First-principles data

When CsPbI2Br perovskite in P4/mmm is calculated with PBEsol+D3(BJ), the hole effective mass (harmonic mean over directions) is 0.101 m_e.